## monoclinic Sc3Bi2Se (C2/m), P atom occupying a Se lattice site (P_Se), 1 in 6
r2SCAN results
density of states within about 0.4 eV of the Fermi level: 0.412 states/eV per atom

## Y6Al2C, (111) film, about 11 Å thick (on the ordered crystal's own axes), with Ga for the outermost Al
optPBE-vdW results
work function: 3.7 eV